DFT results

DFT (r2SCAN) predicts that the (100) surface of MnNi6Ge [Fm-3m] has a surface energy of 2.27 J/m².

DFT (r2SCAN) predicts that the PPt5Zn (111) surface [P4/mmm] has a surface energy of 1.67 J/m².

DFT (r2SCAN) gives SeSiY2 [I41/amd] a theoretical density of 4.79 g/cm3, an energy above the convex hull of competing phases of 12 meV/atom, a cohesive energy of 5.39 eV per atom and an electronic DOS g(EF) of 0.13 per eV per atom.

derived from HSE06, and from the Bethe-Salpeter equation (on r2SCAN's bands, from G0W0's gap), with any spin-orbit correction predicts that BiTa7O19 [P-6c2] has a spin-orbit-corrected transition energy of the lowest dipole-allowed exciton of 4.05 eV.

DFT (r2SCAN) predicts that CaBi4O9 [P2/c] has an electron density-of-states effective mass of 1.67 m0, a valence-band DOS effective mass of 3.20 m0, a minimum energy separation to the next conduction band for states near the CBM of 0.07 eV, a smallest principal value of the conduction-band effective mass tensor of 0.67 m0, a maximum directional electron effective mass of 5.32 m0 and a splitting between the spin-up and spin-down conduction band minima of 0.00 eV.

r2SCAN+rVV10, averaged at 300 K predicts that Sc2SrTe4 [Pnma] has a ⟨mh*⟩ of 0.45 m0.

DFT (r2SCAN) gives Co2Ge4Ho3 [C2/m] an E_form of -0.74 eV per atom.

DFT (r2SCAN) gives Bi4Fe3O12Sc [C2] a compression modulus of 112 GPa.